Calculated properties

amorphous phase of InGaZnO₄ (270 K/ps quench), O atom (neighbours Ga at 1.78 Å (which has 3 O), Ga at 1.90 Å (4 O), In at 2.26 Å (5 O); 2.83 Å from the defect) at an O vacancy (charge +2; the missing O was bonded to 1 In, 1 Ga and 2 Zn; nearest metals In at 2.2 Å, Ga at 2.4 Å, Zn at 2.4 Å, Zn at 2.5 Å and In at 3.6 Å), broadening width 1 eV, energies corrected to reproduce the experimental peak in ZnO; r2SCAN with half a core hole (remark: such values missed their lab check; a learned potential made the glass); O K-edge onset energy (σ = 0.25 Mb) 531.69 eV; O K-edge XAS centroid (528–548 eV) 538.66 eV; oxygen K-edge absorption peak energy (1st of 2 peaks) 533.6 eV; O K-edge XAS peak position (peak 2 of 2) 537.7 eV